First-principles data

compound & symmetry & case & method & remark & result \\
\hline
Cs$_{2}$MoBr$_{5}$I & #107 & - & SevenNet-l3i5 (machine-learned potential) & without LO-TO splitting & highest phonon wavenumber at q = 0 (without LO–TO splitting) 209 cm⁻¹ \\
Pb$_{4}$Hf$_{3}$O$_{10}$ & #139 & - & LDA & - & calculated minimum direct energy gap 2.101 eV \\
C12H20CoN2O12 & C2/m & at 1.5 GPa & r2SCAN+rVV10 & without LO-TO splitting & highest phonon wavenumber at q = 0 (without LO–TO splitting) 3506 cm⁻¹ \\
RbAu2PSe4 & I222 & +2.25% biaxial strain in the (001) plane, other dimensions held & r2SCAN+SOC & doubtful & CBM effective mass 0.89 m₀ \\
Pb$_{3}$As$_{2}$O$_{8}$ & #12 & using the Pb$_{3}$P$_{2}$O$_{8}$ cell parameters & rev-vdW-DF2 & doubtful: it relaxed to a cell whose proportions differ from the given one's by over 8% & calculated minimum direct energy gap 3.259 eV \\
VBSbO & #129 & - & HSE & - & maximum atom-resolved spin moment 2.415 μ_B \\
Fe$_{2}$AgGa$_{3}$ & #123 & - & GGA-PBEsol & - & incompressibility 146 GPa \\
Sr$_{2}$CuZn$_{2}$Sb$_{3}$ & #194 & pressurized to 2 GPa & HSE12 & - & calculated electronic band gap 0.37 eV \\